Computed values

- Ga$_{3}$AuCa$_{2}$ (Cm, #8), uniaxially strained by -0.8% along [001]: MACE-MPA-0 (machine-learned potential) lowest optical phonon frequency at Γ (imaginary shown as negative) 56.54 cm^-1
- Sn2SiS2Se4 (P3m1), on the lattice of Sn2GeS2Se4: PET-OMAD-S+D3(BJ) (machine-learned potential) (remark: doubtful: it relaxed to a cell whose proportions differ from the given one's by over 8%) lowest optical phonon frequency at Γ (imaginary shown as negative) 29.49 cm^-1
- InLi$_{2}$RbBr$_{5}$Cl (P1, #1), at p = 1 GPa: DFT-r2SCAN lowest optical phonon frequency at Γ (imaginary shown as negative) 43.39 cm^-1, average high-frequency dielectric constant 2.900, long-wavelength index of refraction (isotropic average) 1.703
- ordered IrSbTe$_{0.25}$Se$_{0.75}$ (R3, #146): DFT-HSE06 lowest optical phonon frequency at Γ (imaginary shown as negative) 100.5 cm^-1
- tetragonal O4PbPt (I41md), on the lattice of SnPtO4: SevenNet-l3i5 (machine-learned potential) lowest optical phonon frequency at Γ (imaginary shown as negative) -144.8 cm^-1
- VCuNi (P-6m2), on the lattice of VPtNi: DFT-r2SCAN lowest optical phonon frequency at Γ (imaginary shown as negative) -140.9 cm^-1
- titanium monofluoride (TiF) (R-3m, #166), (0001) biaxial strain, ε = -1%: rVV10 lowest optical phonon frequency at Γ (imaginary shown as negative) 129.8 cm^-1
- PdSrBaSi (R3m, #160): PET-OMat-S (machine-learned potential) lowest optical phonon frequency at Γ (imaginary shown as negative) 55.75 cm^-1
- BiSbIn2O6 (Pmn21), +2% uniaxial strain along [001]: DFT-r2SCAN lowest optical phonon frequency at Γ (imaginary shown as negative) 73.81 cm^-1, average high-frequency dielectric constant 5.555, long-wavelength index of refraction (isotropic average) 2.357
- methane (CH$_{4}$) (I-43m, #217), at p = 1.5 GPa: PBEsol+D3(BJ) lowest optical phonon frequency at Γ (imaginary shown as negative) 232.7 cm^-1
- tetra-auricupride (CuAu), under uniaxial strain of -2.4% in the [001] direction, other dimensions fixed: DFT-PBEsol lowest optical phonon frequency at Γ (imaginary shown as negative) 157.3 cm^-1
- MgHg2Zn3S6 (P3m1), at 1 GPa: PET-MAD-S 1.6 (machine-learned potential) lowest optical phonon frequency at Γ (imaginary shown as negative) 20.04 cm^-1
- Rb2LuGaBr6 (R-3): DFT-PBEsol lowest optical phonon frequency at Γ (imaginary shown as negative) 13.00 cm^-1, average high-frequency dielectric constant 3.693, long-wavelength index of refraction (isotropic average) 1.922, double refraction (n$_{e}$ − n$_{o}$) -0.037
- Ga3SiCN3 (Pm): r²SCAN+D3(BJ)-ATM lowest optical phonon frequency at Γ (imaginary shown as negative) 147.8 cm^-1, average high-frequency dielectric constant 5.593, long-wavelength index of refraction (isotropic average) 2.365
- WHf$_{2}$Sb (P4/mmm, #123): PET-OMat-S (machine-learned potential) lowest optical phonon frequency at Γ (imaginary shown as negative) 91.05 cm^-1
- ordered FrNaTe$_{0.75}$Se$_{0.25}$ (I4mm, #107), uniaxially strained by +1% along [110]: DFT-r2SCAN lowest optical phonon frequency at Γ (imaginary shown as negative) 28.14 cm^-1
- ordered In$_{0.5}$Al$_{0.25}$Ga$_{0.25}$Se (I-42m, #121), in the In$_{2}$AlGaTe$_{4}$ lattice: DFT (LDA) lowest optical phonon frequency at Γ (imaginary shown as negative) -45.77 cm^-1
- RhCu2Al (P4mm): DFT-PBEsol lowest optical phonon frequency at Γ (imaginary shown as negative) 150.6 cm^-1, ρ$_{ab}$ (phonon-limited, 300 K) 8.803 μΩ cm, c-axis electron-phonon resistivity at 300 K 20.63 μΩ cm, electron-phonon coupling constant λ 0.236, mean free path of electrons at 300 K 13.76 nm
- ZnSrAsI (R-3m, #166), in the CaZnAsI lattice: PET-OMat-S+D3(BJ) (machine-learned potential) lowest optical phonon frequency at Γ (imaginary shown as negative) 29.50 cm^-1
- Y2Co2Ga (Immm): DFT-HSE06 lowest optical phonon frequency at Γ (imaginary shown as negative) 114.0 cm^-1
- V$_{3}$B$_{4}$ (Immm, #71), uniaxially strained by -1% along [100]: DFT-r2SCAN lowest optical phonon frequency at Γ (imaginary shown as negative) 252.1 cm^-1
- ordered Cd$_{0.2}$Mg$_{0.8}$O (I-4m2, #119): DFT-PBEsol lowest optical phonon frequency at Γ (imaginary shown as negative) 76.12 cm^-1
- Ru$_{3}$Nb$_{2}$Ca (P4/mmm, #123): PET-OMat-S (machine-learned potential) lowest optical phonon frequency at Γ (imaginary shown as negative) 75.36 cm^-1
- tetragonal scheelite bismuth vanadate (I4$_{1}$/a, #88), (110) biaxial strain, ε = +3%: DFT-r2SCAN lowest optical phonon frequency at Γ (imaginary shown as negative) -46.75 cm^-1, average high-frequency dielectric constant 5.941, long-wavelength index of refraction (isotropic average) 2.438; vs measured: unstrained BiVO4 (phase not stated): refractive index 2.45 (single crystal, at 670 nm, mean refractive index)